Computed values

compound & functional & γ_int [J/m2] \\
\hline
TiZn3/3C-SiC (110) metal-semiconductor junction & r2SCAN & 2.06 \\
Sc3CoC4/AlGaN2 (10-10) metal-semiconductor junction & r2SCAN & 1.45 \\
Mo2B/AlGaN2 (0001) metal-semiconductor junction & r2SCAN & 2.50 \\
TiC/InGaAs2 (110) metal-semiconductor junction & r2SCAN & 0.85 \\
NiSb2/diamond (001) metal-semiconductor junction & r2SCAN & 4.37 \\
Nb3Ga/InGaP2 (110) metal-semiconductor junction & r2SCAN & 0.33 \\
Zr2Ag/3C-SiC (001) metal-semiconductor junction & r2SCAN & 1.21 \\
CuAl2/CdS (0001) metal-semiconductor junction & r2SCAN & 0.15 \\